With BEEF-vdW, we obtain for the (001) CoLaO3 surface [Pnma] (t_film = 10.8 Å) an electronic density of states near the Fermi level (within about 0.2 eV) of 0.799 states/eV per atom, a spin polarisation near the Fermi level of -62.18 % and a largest local spin magnetic moment μ_spin of 1.760 μ_B.
With GAM, we obtain for the (110) CrW2TiN2 surface [P4mm] (t_film = 6.3 Å) an electronic density of states near the Fermi level (within about 0.2 eV) of 0.641 states/eV per atom.
With LDA, we obtain for the (110) ZnCa4Ba surface [P4/mmm] (t_film = 8.1 Å) (remark: doubtful) an electronic density of states near the Fermi level (within about 0.2 eV) of 1.257 states/eV per atom.
With PBEsol, we obtain for the (110) PtMgLiSb surface [F-43m] (t_film = 6.9 Å) an electronic density of states near the Fermi level (within about 0.2 eV) of 0.253 states/eV per atom.
With r2SCAN+SOC, we obtain for the (100) WTa2Zr2C5 surface [C2/m] (t_film = 9.2 Å) an electronic density of states near the Fermi level (within about 0.2 eV) of 0.256 states/eV per atom.
With HSE06, we obtain for the (010) Ca2Sr3Ba4 surface [C2/m] (t_film = 6.7 Å) an electronic density of states near the Fermi level (within about 0.2 eV) of 1.099 states/eV per atom.
With HSE03, we obtain for the (10-10) Al3AgLa3Ge2 surface [P-62m] (t_film = 18.9 Å) an electronic density of states near the Fermi level (within about 0.2 eV) of 0.383 states/eV per atom.
Calculations on the (11-20) NiCo surface [P-6m2] (t_film = 7.4 Å) with LDA yield an electronic density of states near the Fermi level (within about 0.2 eV) of 1.476 states/eV per atom, a spin polarisation near the Fermi level of -80.17 % and a largest local spin magnetic moment μ_spin of 1.869 μ_B.